At the r2SCAN level, Fe6CoGe (space group R-3m) shows a theoretical density of 8.20 g/cm³, an energy relative to competing phases of 20 meV atom⁻¹, an atomisation energy per atom of 4.66 eV atom⁻¹ and a total density of states (TDOS) at EF of 0.54 per eV per atom. According to r2SCAN, B20 BeAu has a theoretical density of 13.29 g/cm³, an energy relative to competing phases of -10 meV atom⁻¹, an atomisation energy per atom of 3.74 eV atom⁻¹ and a total density of states (TDOS) at EF of 0.27 per eV per atom. According to r2SCAN, monoclinic Rh₂MgCu₃O₆ (space group C2/m) has a theoretical density of 6.25 g/cm³, an energy relative to competing phases of -4 meV atom⁻¹, an atomisation energy per atom of 4.61 eV atom⁻¹ and a total density of states (TDOS) at EF of 0.52 per eV per atom. At the r2SCAN level, Sc3S4 (space group C2/m) shows a theoretical density of 3.04 g/cm³, an energy relative to competing phases of 45 meV atom⁻¹, an atomisation energy per atom of 5.59 eV atom⁻¹ and a total density of states (TDOS) at EF of 0.38 per eV per atom. At the r2SCAN level, hexagonal Fe₅Mn (space group P6₃mc) shows a theoretical density of 7.43 g/cm³, an energy relative to competing phases of 156 meV atom⁻¹, an atomisation energy per atom of 4.27 eV atom⁻¹ and a total density of states (TDOS) at EF of 0.81 per eV per atom. At the r2SCAN+U+rVV10 level, monoclinic TiCu₂O₄ (space group P2/m) shows a theoretical density of 5.39 g/cm³ and an energy relative to competing phases of 33 meV atom⁻¹. At the r2SCAN+rVV10 level, YGa3O6 (space group P21/c) shows a theoretical density of 6.23 g/cm³, an energy relative to competing phases of 39 meV atom⁻¹ and an atomisation energy per atom of 5.65 eV atom⁻¹. At the r2SCAN+U+rVV10 level, Ga2TiO4Se (space group Pba2) shows a theoretical density of 5.18 g/cm³ and an energy relative to competing phases of 141 meV atom⁻¹.